First-principles data

## IrRu (P-6m2, #187), (0001)-plane biaxial strain: -1.2%
DFT (PBEsol) results
DOS within ~0.2 eV of E_F: 0.914 states/eV per atom
mean Fermi velocity ⟨v_F⟩: 5.389 10⁵ m/s
mean in-plane stress σ_∥ (positive = tensile): -9.490 GPa

## Mn3FeGe4 (R3)
MACE-MPA-0 (machine-learned potential) results
enthalpy of formation: -0.15 eV per atom

## AlIn3Y2N6 (Cm, #8)
PET-OMAD-S (machine-learned potential) results
enthalpy of formation: -0.67 eV per atom

## Ca2TiSnO6 (P4/mmm)
SCAN results
mean atomic volume: 12.2 Å³ per atom